Hg₄O₂TeS in Cm, No. 8 was studied in MACE-MPA-0 (machine-learned potential) (remark: doubtful: the cell and its end members may not have kept one structure), where its energy of mixing from Hg2OS and Hg2OTe in the Cm structure equals 4.111 meV/atom.